Calculated properties

* gaseous SiF2(SMe), name: difluoro(methanethiolato)silicon: binary-encounter-Bethe (BEB) theory on G0W0 levels//ωB97X-D3(BJ) (remark: not checked against measurements) electron-impact ionisation rate coefficient for Maxwellian electrons at kT = 2 eV 2.9e-16 m³/s, electron-impact ionisation rate coefficient for Maxwellian electrons at kT = 3 eV 2.2e-15 m³/s, electron-impact ionisation rate coefficient for Maxwellian electrons at kT = 5 eV 1.4e-14 m³/s, electron-impact ionisation rate coefficient for Maxwellian electrons at kT = 10 eV 7.5e-14 m³/s